{"compound": "In2AsP", "space_group": "P-4m2", "method": "strained cells' stresses (r²SCAN+rVV10)", "longitudinal modulus, as AMSET was given it [GPa]": 107}
{"compound": "body-centered cubic molybdenum", "system": "without spin polarization", "method": "DFT-r2SCAN", "density [g/cm³]": 10.19, "cohesive energy [eV/atom]": 5.63, "states at Fermi level [per eV per atom]": 0.553, "experiment": "Mo (Im-3m): cohesive energy 658 kJ/mol (atomisation enthalpy); Mo (bcc, Im-3m): density 10.28 g/cm³ (293 K)"}
{"compound": "In₄SbAs₃", "space_group": "P-43m, no. 215", "method": "r²SCAN+rVV10", "plasmonic quality −ε1/ε2 at 300 nm": 0.00}
{"compound": "Li₄Ta₃NbO₁₂", "space_group": "R3, no. 146", "method": "r²SCANh", "remark": "without LO-TO splitting", "highest zone-center phonon [cm-1]": 927}
{"compound": "octalithium silicate", "space_group": "P6₃cm, no. 185", "method": "r²SCAN+rVV10", "bulk modulus [GPa]": 87}
{"compound": "Zn₂SiTe₄", "space_group": "I-4, no. 82", "system": "temperature: 600, bands: hse06, carriers: electrons, doping: 19", "method": "perturbation theory (r²SCAN)", "electronic permittivity, as AMSET was given it": 8.7}
{"compound": "RbAgHfTe₃", "space_group": "P2₁/m, no. 11", "method": "Boltzmann equation in the hybrid HSE06", "share of the lattice thermal conductivity that is tunnelling between modes at 300 K by the Boltzmann equation in HSE06 [%]": 11.71, "ratio of the best direction's lattice thermal conductivity to the worst's at 300 K by the Boltzmann equation in HSE06": 4.09, "lattice thermal conductivity in its worst direction at 300 K by the Boltzmann equation in HSE06 [W/(m K)]": 0.32, "mean width of the phonons, as a share of their frequency, in HSE06 at 300 K [%]": 4.2, "mean lattice thermal conductivity in HSE06 at 300 K [W/(m K)]": 0.875}
{"compound": "GdCo₂In", "space_group": "Pmma, no. 51", "system": "j: 1.2, double counting: fixed, bands: r2scan, kelvin: 600", "method": "r²SCAN+DMFT at 600 K with J = 1.2 eV and a fixed double counting", "resistivity's change with a tenth of the assumed scattering rate [%]": 27, "paramagnet's electronic thermal conductivity at 600 K by DMFT [W/(m K)]": 15.0}
{"compound": "potassium strontium vanadate", "space_group": "P2₁2₁2₁, no. 19", "method": "r²SCAN+rVV10", "lattice thermal conductivity in its best direction at 300 K by the Boltzmann equation in r2SCAN [W/(m K)]": 1.92}
{"compound": "Ti₆OF", "space_group": "P-31c, no. 163", "method": "DFT-r2SCAN", "density [g/cm³]": 4.82, "energy above competing phases [meV/atom]": 130, "cohesive energy [eV/atom]": 5.24, "states at Fermi level [per eV per atom]": 0.52}
{"compound": "Sr₂Ca₂Bi₂O", "space_group": "I4/mmm, no. 139", "method": "DFT-r2SCAN", "magnetic moment [μB/atom]": 0.00}
{"compound": "Mg3FeAl9Si5", "space_group": "P-62m", "method": "DFT-r2SCAN", "bulk modulus [GPa]": 91}